compound  symmetry  system  method  remark  result
Mg/W co-doped zinc-blende AlN (6.25% Mg and 2.08% W, as fractions of cation sites)  -  zero external stress, random alloy modelled by one Al<sub>44</sub>Mg<sub>3</sub>WN<sub>48</sub> SQS  LDA  not checked against measurements  energy relative to the wurtzite phase 37.6 meV per formula unit
tetragonal rutile SnO<sub>2</sub>  -  aluminum at the tin position, net spin moment: 1 μB for charge 0, 0 μB for charge -1  r²SCAN  -  mass-weighted displacement ΔQ between the charge states (0/-1) 0.76 amu^½ Å; largest displacement of an atom between the charge states (0/-1) 0.02 Å
hydroxylated α-Al<sub>2</sub>O<sub>3</sub>(0001) surface with 15.3 bridging OH groups per nm²  -  band of the antisymmetric C-H stretch of CH3 bonded to Al (10 modes per cell) at the reacting site after the step O-SiMe3* + Al2Me6 → O-Al2Me5* + SiMe4 (earlier: SiMe3(NMe2) binds at O-H and loses NMe2 as HNMe2), lateral cell size 1.4 nm²  r2SCAN+rVV10  such values missed their lab check in r2SCAN+rVV10; the product may have lower forms  harmonic wavenumber (intensity-weighted mean) 3059 cm-1; anharmonic wavenumber (Morse estimate) 2929 cm-1; harmonic wavenumber with D in place of H 2260 cm-1
P substituting for Ru in amorphous Ru<sub>72</sub>B<sub>28</sub>  -  averaged over sites  RPBE on r2SCAN geometries  not checked against measurements; a learned potential made the glass  substitution energy (against bulk P and bulk Ru) -0.33 eV
beta-Ga2O3  C2/m  Sn on Ga's site next to interstitial O, charge 0, spin 1/2, on the Ga site with 6 O at a mean 2.00 Å, about C1 symmetry, nucleus: Ga with 6 O at 1.93 to 2.10 Å, 2.77 Å from the atom with the most spin  PBEsol on HSE06 geometries  this charge is never the stable one; the isotropic part lacks core polarization  isotropic ⁶⁹Ga hyperfine coupling a -17.4 MHz; axial ⁶⁹Ga hyperfine coupling b (A∥ = a + 2b) -0.32 MHz
the gas-phase protolysis Sc(OH)Cl2 + H2O → Sc(OH)2Cl + HCl  -  -  ωB97X-D3(BJ)  -  Sc-O distance (new bond in the first product) 1.85 Å; Sc-O Mayer bond order (new bond in the first product) 0.97; Hirshfeld charge on the Sc in the first product 0.81 e; H-Cl distance (new bond in the second product) 1.28 Å; H-Cl Mayer bond order (new bond in the second product) 0.99
amorphous VSi2  -  melt-quenched, begun with parallel moments  PBEsol  not fully relaxed; a learned potential made the glass  density of states at the Fermi level 0.60 states/(eV atom); energy above the P6222 crystal 0.384 eV/atom
gaseous SiFBrI2  -  name: bromofluorodiiodosilane  binary-encounter-Bethe (BEB) theory on G0W0 levels//ωB97X-D3(BJ)  not checked against measurements  electron energy at the peak of the ionization cross section 62 eV